First-principles data

| Formula | Space group | Case | Functional | Remark | Result |
|---|---|---|---|---|---|
| barium nickelate | P6₃mc | substitutional Zr impurity at the Ba site, 1 out of 6 | DFT-PBEsol | - | net spin moment of the cell 2 μB; largest spin moment on one atom 0.466 μB |
| SRO | I4/mcm | substitutional Hf impurity at the Sr site, 1 out of 8 | HSE12s | - | net spin moment of the cell 14 μB; largest spin moment on one atom 1.193 μB |
| MnSn₄Te₅ | I4 | neutral interstitial Cu atom, 30 atoms/cell | DFT-r2SCAN | not the ground state; doubtful: the moment doesn't fit the electron count, so bands are partly filled on this k-mesh | net spin moment of the cell 15.21 μB; largest spin moment on one atom 4.357 μB |
| γ-nickel(II) orthosilicate | - | substitutional Rh impurity at the Ni site, 1 out of 16 | BEEF-vdW | - | net spin moment of the cell 29 μB; largest spin moment on one atom 1.572 μB |
| beta-indium monoselenide | - | substitutional vanadium impurity at the Se site, 1 out of 16 | rVV10 | doubtful: the moment doesn't fit the electron count, so bands are partly filled on this k-mesh | net spin moment of the cell 2.781 μB; largest spin moment on one atom 2.518 μB |
| wolframite-type nickel molybdate | - | substitutional Sn impurity at the Ni site, 1 out of 4 | DFT-r2SCAN | not the ground state | net spin moment of the cell 4 μB; largest spin moment on one atom 1.593 μB |
| calcium nickel nitride | P4₂/mmc | substitutional Cu impurity at the Ni site, 1 out of 8 | MS-PBEl | doubtful | net spin moment of the cell 2.626 μB |
| orthorhombic perovskite strontium zirconium oxide | Pnma | substitutional Ta impurity at the Zr site, 1 out of 8 | optB88-vdW | doubtful | net spin moment of the cell 0.007 μB; largest spin moment on one atom 0.002 μB |
| Lu3TaO7 | C2221 | Pb substituting for Lu (7-fold site), 1 in 12 | DFT-PBEsol | - | net spin moment of the cell 1 μB; largest spin moment on one atom 0.197 μB |
| K₂MgC₂O₆ | R3̄m | substitutional Ga impurity at the Mg site, 1 out of 4 | DFT-PBEsol | - | net spin moment of the cell 1 μB; largest spin moment on one atom 0.325 μB |
| pyrochlore indium disilicate | - | substitutional As impurity at the O site (4-fold site), 1 out of 28 | r2SCAN+D3(BJ) | - | net spin moment of the cell 1 μB; largest spin moment on one atom 0.215 μB |
| CsCuSe₄ | P2₁2₁2₁ | neutral Cu-site vacancy, 48 atoms/cell | DFT-PBEsol | doubtful | net spin moment of the cell 0.320 μB; largest spin moment on one atom 0.033 μB |
| germanium diselenide | I4̄2d | substitutional Mn impurity at the Ge site, 1 out of 16 | BEEF-vdW | - | net spin moment of the cell 2.998 μB; largest spin moment on one atom 3.144 μB |
| La2PbTiO6 | R3 | Bi substituting for Pb, 1 in 4 | DFT-PBEsol | - | net spin moment of the cell 1 μB; largest spin moment on one atom 0.153 μB |
| NaScIn₂Cl₆ | R3 | substitutional Cd impurity at the In site (site 2 of 2), 1 out of 8 | r2SCAN+rVV10 | - | net spin moment of the cell 1 μB; largest spin moment on one atom 0.489 μB |
| wurtz-stannite MgCu₂SiS₄ | - | substitutional Mo impurity at the Si site, 1 out of 4 | vdW-DF-cx | - | net spin moment of the cell 2 μB; largest spin moment on one atom 1.417 μB |